First-principles data

Formula  Symmetry  System  Theory  Remark  Work function Φ [eV]  expt.
PtSi(201) surface  No. 62  outer planes as cut: Si/Pt/PtSi/PtSi at depths of 0.0/0.3/0.6/1.7 Å, axes: 5.7 × 3.6 × 6.0 Å  optB88-vdW//rev-vdW-DF2  not checked against measurements  5.1  PtSi (Pnma): work function 5.4 eV (approximate mid-value of reported values)